Calculated properties

Fe_2 on Si(111):CH3, one CH3 per outermost Si atom (lowest flat-lying form) was studied in r2SCAN+rVV10 (remark: an atom lies within the surface; the lowest form lies wholly beneath the top layer; the flat form isn't level), where its shortest Fe-Fe distance within the cluster equals 2.57 Å, its shortest distance to a surface Si atom equals 2.34 Å, its net Bader charge on the cluster equals 0.34 e, its net Hirshfeld spin moment on the cluster equals 0.0 μB and its adhesion energy against the free cluster frozen in this shape (positive if bound) equals 5.02 eV.
a cluster of 4 Fe atoms on the bare TiC(100) surface (lowest flat-lying form) was studied in r2SCAN+rVV10, where its shortest Fe-Fe distance within the cluster equals 2.35 Å, its shortest distance to a surface C atom equals 1.84 Å, its net Bader charge on the cluster equals 0.73 e, its net Hirshfeld spin moment on the cluster equals 11.6 μB and its adhesion energy against the free cluster frozen in this shape (positive if bound) equals 8.75 eV.
Within r2SCAN+rVV10, Fe ad-cluster of 5 atoms on Ag(111) (lowest flat-lying form) is found to have a shortest Fe-Fe distance within the cluster of 2.32 Å, a shortest distance to a surface Ag atom of 2.59 Å, a net Bader charge on the cluster of 0.95 e, a net Hirshfeld spin moment on the cluster of 16.2 μB and an adhesion energy against the free cluster frozen in this shape (positive if bound) of 7.20 eV.
Within r2SCAN+rVV10, Fe 5-atom cluster supported on TiN(111) with a complete NH layer occupying the next layer of N sites (lowest flat-lying form) (remark: its magnetic state differs between methods; an idealized termination; the flat form isn't level) is found to have a shortest Fe-Fe distance within the cluster of 2.45 Å, a shortest distance to a surface N atom of 1.93 Å, a net Bader charge on the cluster of 2.65 e, a net Hirshfeld spin moment on the cluster of 16.8 μB and an adhesion energy against the free cluster frozen in this shape (positive if bound) of 6.62 eV.